DFT results

* NiCuAl in P3m1: r²SCAN square root of the Fermi-surface average of v_F² 7.06 10⁵ m/s
* G-phase Mg6Ni16Si7: r²SCAN square root of the Fermi-surface average of v_F² 2.05 10⁵ m/s, plasma energy along the a direction 2.37 eV, ħω_p,b 2.37 eV, c-axis plasma frequency 2.37 eV
* YCu4Si3 in P4/mmm: r²SCAN square root of the Fermi-surface average of v_F² 8.37 10⁵ m/s, plasma energy along the a direction 6.40 eV, ħω_p,b 6.40 eV, c-axis plasma frequency 5.27 eV
* YFe5Al7 in Imm2: r²SCAN square root of the Fermi-surface average of v_F² 3.68 10⁵ m/s, plasma energy along the a direction 2.29 eV, ħω_p,b 2.89 eV, c-axis plasma frequency 3.76 eV
* Dy2MnIr3 in P63/mmc: r²SCAN square root of the Fermi-surface average of v_F² 1.70 10⁵ m/s, plasma energy along the a direction 1.73 eV, ħω_p,b 1.73 eV, c-axis plasma frequency 1.60 eV
* FeCo2Al8 in Immm: r²SCAN square root of the Fermi-surface average of v_F² 4.69 10⁵ m/s, plasma energy along the a direction 3.75 eV, ħω_p,b 2.19 eV, c-axis plasma frequency 2.13 eV
* Heusler Co2NbGa: r²SCAN square root of the Fermi-surface average of v_F² 4.88 10⁵ m/s, plasma energy along the a direction 3.07 eV, ħω_p,b 3.07 eV, c-axis plasma frequency 3.07 eV
* U2ScNi9 in R3m: r²SCAN square root of the Fermi-surface average of v_F² 1.42 10⁵ m/s, plasma energy along the a direction 1.62 eV, ħω_p,b 1.62 eV, c-axis plasma frequency 2.18 eV
* La4PtCu3 in Pmm2: r²SCAN square root of the Fermi-surface average of v_F² 3.66 10⁵ m/s, plasma energy along the a direction 3.41 eV, ħω_p,b 3.89 eV, c-axis plasma frequency 2.83 eV
* YRh2Si2 in I4/mmm: r²SCAN square root of the Fermi-surface average of v_F² 5.14 10⁵ m/s, plasma energy along the a direction 3.76 eV, ħω_p,b 3.76 eV, c-axis plasma frequency 5.31 eV
* Sc5Rh4Ag in P4/mmm: r²SCAN square root of the Fermi-surface average of v_F² 5.51 10⁵ m/s, plasma energy along the a direction 4.09 eV, ħω_p,b 4.09 eV, c-axis plasma frequency 4.32 eV
* Sc3Rh4Cu in P4/mmm: r²SCAN square root of the Fermi-surface average of v_F² 5.26 10⁵ m/s, plasma energy along the a direction 4.44 eV, ħω_p,b 4.44 eV, c-axis plasma frequency 4.79 eV
* Fe2Co3Ga in P-3m1: r²SCAN square root of the Fermi-surface average of v_F² 8.06 10⁵ m/s, plasma energy along the a direction 5.62 eV, ħω_p,b 5.62 eV, c-axis plasma frequency 4.85 eV
* LaMgAl4 in P6/mmm: r²SCAN square root of the Fermi-surface average of v_F² 6.44 10⁵ m/s, plasma energy along the a direction 5.10 eV, ħω_p,b 5.10 eV, c-axis plasma frequency 2.34 eV
* Fe7Al12 in P-1: r²SCAN square root of the Fermi-surface average of v_F² 1.88 10⁵ m/s, plasma energy along the a direction 1.33 eV, ħω_p,b 1.92 eV, c-axis plasma frequency 1.38 eV
* LiNi4Ge2 in P4_2/mnm: r²SCAN square root of the Fermi-surface average of v_F² 4.32 10⁵ m/s, plasma energy along the a direction 3.37 eV, ħω_p,b 3.37 eV, c-axis plasma frequency 5.50 eV
* Fe5Co6Al in Immm: r²SCAN square root of the Fermi-surface average of v_F² 9.04 10⁵ m/s, plasma energy along the a direction 6.08 eV, ħω_p,b 5.93 eV, c-axis plasma frequency 5.79 eV
* Y3RuCu2 in P4/mmm: r²SCAN square root of the Fermi-surface average of v_F² 5.51 10⁵ m/s, plasma energy along the a direction 4.53 eV, ħω_p,b 4.53 eV, c-axis plasma frequency 4.77 eV
* HfCrAl6 in P4/mmm: r²SCAN square root of the Fermi-surface average of v_F² 4.97 10⁵ m/s, plasma energy along the a direction 4.19 eV, ħω_p,b 4.19 eV, c-axis plasma frequency 2.24 eV
* Zr5Co4Ni in Cmcm: r²SCAN square root of the Fermi-surface average of v_F² 1.89 10⁵ m/s, plasma energy along the a direction 2.03 eV, ħω_p,b 1.84 eV, c-axis plasma frequency 2.37 eV
* LaIr2Ge2 in P4/nmm: r²SCAN square root of the Fermi-surface average of v_F² 4.54 10⁵ m/s, plasma energy along the a direction 4.48 eV, ħω_p,b 4.48 eV, c-axis plasma frequency 2.04 eV
* Mn3GaAl2 in Cmmm: r²SCAN square root of the Fermi-surface average of v_F² 4.60 10⁵ m/s, plasma energy along the a direction 3.02 eV, ħω_p,b 2.86 eV, c-axis plasma frequency 5.06 eV
* Er2PdAl3 in P63/mmc: r²SCAN square root of the Fermi-surface average of v_F² 3.87 10⁵ m/s
* NdCu4Si2 in Cmmm: r²SCAN square root of the Fermi-surface average of v_F² 8.58 10⁵ m/s, plasma energy along the a direction 5.77 eV, ħω_p,b 6.62 eV, c-axis plasma frequency 5.53 eV
* ErNiAl in P-62m: r²SCAN square root of the Fermi-surface average of v_F² 3.97 10⁵ m/s, plasma energy along the a direction 3.43 eV, ħω_p,b 3.43 eV, c-axis plasma frequency 5.35 eV
* Co5Pt4 in I4/mmm: r²SCAN square root of the Fermi-surface average of v_F² 4.48 10⁵ m/s, plasma energy along the a direction 5.41 eV, ħω_p,b 5.41 eV, c-axis plasma frequency 5.82 eV
* TiCu3Al2 in P63/mmc: r²SCAN square root of the Fermi-surface average of v_F² 3.52 10⁵ m/s, plasma energy along the a direction 3.71 eV, ħω_p,b 3.71 eV, c-axis plasma frequency 3.06 eV
* SrCu2Al3 in P6/mmm: r²SCAN square root of the Fermi-surface average of v_F² 8.57 10⁵ m/s, plasma energy along the a direction 5.32 eV, ħω_p,b 5.32 eV, c-axis plasma frequency 5.28 eV
* YCu4Al2 in I4/mmm: r²SCAN square root of the Fermi-surface average of v_F² 5.94 10⁵ m/s, plasma energy along the a direction 5.02 eV, ħω_p,b 5.02 eV, c-axis plasma frequency 4.53 eV
* FeCoSi in P-3m1: r²SCAN square root of the Fermi-surface average of v_F² 6.64 10⁵ m/s, plasma energy along the a direction 5.13 eV, ħω_p,b 5.13 eV, c-axis plasma frequency 3.75 eV
* MnCo6Al5 in P-3m1: r²SCAN square root of the Fermi-surface average of v_F² 2.83 10⁵ m/s, plasma energy along the a direction 3.32 eV, ħω_p,b 3.32 eV, c-axis plasma frequency 0.67 eV
* Heusler Co2ZrAl: r²SCAN square root of the Fermi-surface average of v_F² 5.92 10⁵ m/s, plasma energy along the a direction 3.96 eV, ħω_p,b 3.96 eV, c-axis plasma frequency 3.96 eV